Calculations on YZn5 in P6/mmm (r2SCAN structure) with r2SCAN + SOC yield a ⟨vF⟩ of 8.22 ×10⁵ m/s.

With HSE06, we obtain for Nb₂Te₃ in C2/m (r2SCAN-relaxed structure, b < c < a) (remark: without dispersion, so weakly bound layers or chains may lie too far apart) a ⟨vF⟩ of 2.73 ×10⁵ m/s.

With r2SCAN, we obtain for B2 ScAg in Pm-3m (r2SCAN structure) a ⟨vF⟩ of 5.84 ×10⁵ m/s.

Calculations on Hf₃Ni₇ in P-1 (r²SCAN geometry, a < b < c setting) with r2SCAN yield a ⟨vF⟩ of 2.23 ×10⁵ m/s.

Calculations on stage-1 C₆Li (r2SCAN-relaxed structure) with PBEsol yield a ⟨vF⟩ of 8.51 ×10⁵ m/s.

With r2SCAN, we obtain for LaNi2Al3 in Cmcm (r2SCAN structure, axes c < b < a) a ⟨vF⟩ of 4.41 ×10⁵ m/s.

Calculations on AuGaHf in P-6m2 (r2SCAN-relaxed structure) with r2SCAN yield a ⟨vF⟩ of 4.57 ×10⁵ m/s.

Calculations on Hf₅Ir₃ in P6₃/mcm (r2SCAN-relaxed structure) with PBEsol yield a ⟨vF⟩ of 2.52 ×10⁵ m/s.

With r2SCAN, we obtain for molybdenum diarsenide in C2/m (r2SCAN-relaxed structure, b < c < a) a ⟨vF⟩ of 4.29 ×10⁵ m/s.

With HSE06, we obtain for potassium in Fm-3m (r2SCAN-relaxed structure) a ⟨vF⟩ of 9.05 ×10⁵ m/s.

Calculations on Pt5CdAs in P4/mmm (r2SCAN structure) with PBEsol yield a ⟨vF⟩ of 5.66 ×10⁵ m/s.

Calculations on m-tantalum trisulfide (relaxed using the r2SCAN functional, b the shortest axis and c the longest) with r2SCAN (remark: without dispersion, so weakly bound layers or chains may lie too far apart) yield a ⟨vF⟩ of 5.66 ×10⁵ m/s.